First-principles data

At the WC level, tin silicide (SnSi2) (Cm) (under uniaxial strain of +1.2% in the [100] direction) shows a calculated VBM–CBM gap of 0.00 eV.
According to HSE06@PBE, BeGeP2 (I-42d) (-3% uniaxial strain along [001]) has a calculated VBM–CBM gap of 1.31 eV.